Compound  System  Functional  Remark  ⁷¹Ga quadrupole coupling constant (C_Q) [MHz]
am-InGaZnO4  Ga atom (bonded to 4 O; 3.84 Å from the defect) at interstitial H (charge -1; as H on metal; nearest metals In at 1.8 Å, In at 2.0 Å, Ga at 3.0 Å, Ga at 3.0 Å and In at 3.1 Å)  LAK on r2SCAN geometries  such values missed their lab check; a learned potential made the glass; usually not the lowest form at this charge; includes a lasting rearrangement of the glass  8.4